formula, case, theory, remark, d_min(Nb–N) [angstrom], avg. bond-vector change (far from dopants) [angstrom]
vacuum-separated HfO2 (-111) slab containing 6 cation layers and constructed from the monoclinic structure (space group P21/c), "bare, doped with 1 Nb for Hf and 1 N for O per 44 Å² cell, dopants in the second cation layer", r²SCAN+rVV10, not checked against measurements, 2.02, 0.01